First-principles data

* TiZnMgO₄ [No. 91], cobalt replacing magnesium (Co_Mg): the study of a defect (r2SCAN, against HSE06's band edges) defect formation energy at mid-gap under the most favorable growth conditions -0.30 eV
* Bi₃Cu₄Y₅ [No. 164]: r2SCAN magnetic moment 0.00 μB per atom
* AgSr₄O₆ [No. 15]: r2SCAN atomic volume 15.2 Å^3/atom
* SnRu₆Ta₅ [No. 10]: r2SCAN magnetic moment 0.00 μB per atom
* RuNi₁₃O₁₄ [No. 148]: r2SCAN+U shear modulus μ 99 GPa, Young modulus 258 GPa
* SrNi [P63/mmc]: r2SCAN+rVV10 (remark: the magnetic order is undecided) maximum local magnetic moment 0.23 μ_B, net magnetization 0.00 T, modulus of the electron spin polarization P(E_F) 0.00 %, E(lowest non-FM order) − E(FM) -2 meV per magnetic atom
* Pr₄O₃I₄ [No. 25]: HSE06 (remark: 4f levels left out) calculated direct band gap 1.65 eV, calculated band gap in the presence of spin-orbit coupling 1.25 eV
* Nb₂LiCO₂ [No. 164]: r2SCAN shear modulus μ 94 GPa, Young modulus 237 GPa
* CsK4NaIn2NHS5 [P1]: r2SCAN+rVV10 compression modulus 22 GPa
* Zn₂Ta₂N(0001) [No. 164]: r2SCAN surface energy σ 1.37 J/m2
* CuLiK₂Te₂(001) [No. 115]: r2SCAN+rVV10 ionization potential (semilocal DFT) 2.29 eV, CBM depth below vacuum (semi-local functional) 0.61 eV
* BeCdMg₂S₄ [No. 31]: HSE06 calculated E_gap 3.97 eV
* Al₄Mn₃Si₃ [No. 229]: r2SCAN maximum local magnetic moment 2.05 μ_B, net magnetization 0.48 T, modulus of the electron spin polarization P(E_F) 5 %, E(lowest non-FM order) − E(FM) 6 meV per magnetic atom
* Ti₆Hf₂ScN₉ [No. 162]: r2SCAN shear modulus μ 188 GPa, Young modulus 459 GPa
* RuCo₉Fe₂ [No. 164]: r2SCAN magnetic moment 1.97 μB per atom
* Pt₃W(112) [No. 12]: r2SCAN surface energy σ 2.14 J/m2
* AlBiO₄ [No. 65]: r2SCAN+rVV10 calculated E_gap 0.49 eV
* Pt₂CaCs₂ [No. 72]: r2SCAN+rVV10 magnetic moment 0.00 μB per atom
* Au₂Re₂NbTaTi₂ [No. 51]: r2SCAN atomic volume 16.3 Å^3/atom
* AgAuSc2O4 [P2/m]: r2SCAN+rVV10 calculated density 6.98 g/cm³, cohesion energy 5.86 eV/atom
* Ni₄Co₄Mn₄GeSi₃ [No. 215], neutral vacant cobalt site (Va_Co), Co-rich: r2SCAN formation enthalpy 0.10 eV
* Bi₄Nb₂₂LiCs [No. 99], spin-unpolarized: r2SCAN+rVV10 calculated E_gap 0.00 eV
* Rb2PtTe2 [Immm], (130) surface: r2SCAN+rVV10 surface energy σ 0.43 J/m2
* MoCa₁₁C₂₄ [No. 6]: r2SCAN calculated density 2.48 g/cm³, energy above the convex hull of competing phases 143 meV/atom, cohesion energy 5.95 eV/atom, DOS(E_F) 0.13 per eV per atom
* La₉Si₆O₂₆ [No. 143]: r2SCAN calculated density 5.16 g/cm³, energy above the convex hull of competing phases 34 meV/atom, cohesion energy 6.83 eV/atom
* Ni₈OSe₁₅ [No. 8]: r2SCAN (remark: the magnetic order is undecided) maximum local magnetic moment 1.29 μ_B, net magnetization 0.00 T
* defect chalcopyrite HgGa2S4 [I-4]: r2SCAN shear modulus μ 23 GPa, Young modulus 59 GPa
* Ti₈Hf₃GdO₂₃Cl [No. 1]: r2SCAN (remark: the magnetic order is undecided) maximum local magnetic moment 6.86 μ_B, net magnetization 0.19 T
* Pb₂Pd [No. 140]: r2SCAN calculated density 12.20 g/cm³, energy above the convex hull of competing phases -3 meV/atom, cohesion energy 3.46 eV/atom, DOS(E_F) 0.50 per eV per atom
* Al₂₃GdGeSi₅O₄₈ [No. 1]: r2SCAN (remark: the magnetic order is undecided) maximum local magnetic moment 6.81 μ_B, net magnetization 0.11 T, E(lowest non-FM order) − E(FM) 0.0 meV per magnetic atom
* TiMnAl [P4122]: r2SCAN atomic volume 15.3 Å^3/atom
* NiPrSiN [No. 129]: r2SCAN atomic volume 14.9 Å^3/atom